Computed values

* RbK₄CuSb₂ in R-3m, no. 166, V_Rb⁰, 32-atom cell, from the pure elements: r2SCAN formation energy 0.9 eV
* KScTi2O6 in C2/c, (001) surface, 8.8 Å film: r2SCAN surface energy 0.8 J/m²
* La₂CuPd₅Ni₄ in Cmmm, no. 65: PBEsol formation energy -0.4 eV per atom
* Co3Cu5 in P2/m: HSE06 (remark: doubtful: it includes the strain energy of another functional's geometry) formation energy 0.1 eV per atom
* ordered K₀.₅Na₀.₅CdSb(11-20) in P-3m1, no. 164, 9.6 Å film: OFR2 electron affinity 3.0 eV
* Li4BaBi2 in R-3m: PBEsol mean electron effective mass 0.35 electron masses
* ScNi₄Au in F-43m, no. 216, Zn_Ni, 6.25% Zn: HSE06 density of states within about 0.4 eV of the Fermi level 0.478 states/eV per atom
* Ti₄GaC₂ in Cmcm, no. 63, V_Ti⁰ (14-fold site), 42-atom cell: PBEsol density of states within about 0.4 eV of the Fermi level 0.545 states/eV per atom
* MgS₂(001) in Pa-3, no. 205, 9.1 Å film: r2SCAN ionization potential 5.8 eV
* In₆P₅As in Pm, no. 6, Se_As, 1 in 4: r2SCAN (remark: doubtful) substitution energy 0.1 eV
* TaNb₆Co₆(10-11) in R-3m, no. 166, 12.6 Å film: PBEsol density of states within about 0.2 eV of the Fermi level 1.252 states/eV per atom
* La₂Zn₂In₃ in P2₁/m, no. 11: r2SCAN (remark: doubtful: the average over energy may be far from the value at the Fermi level itself, and can even change the other way) density of states within about 0.4 eV of the Fermi level 0.412 states/eV per atom
* ordered Sr₂InAu₃Sn₁.₅Ge₂.₅ in Fmm2, no. 42: PBEsol density of states within about 0.4 eV of the Fermi level 0.289 states/eV per atom, energy of mixing from Sr2InAu3Sn4 and Sr2InAu3Ge4 in the P-4m2 structure 5.886 meV/atom
* Ti₂NbSb(110) in P4/mmm, no. 123, 7.3 Å film: r2SCAN+SOC surface energy 1.5 J/m²
* Na₂LiRhH₆ in Fm-3m, no. 225: WC computed smallest direct gap 2.949 eV
* FeCo₃ in R-3m, no. 166, V_Co⁰ (next to 9 Co and 3 Fe), 36-atom cell: PBEsol density of states within about 0.4 eV of the Fermi level 1.234 states/eV per atom, spin polarisation near the Fermi level -38.48 %, net spin moment of the cell 63 μB, largest spin moment on one atom 2.338 μB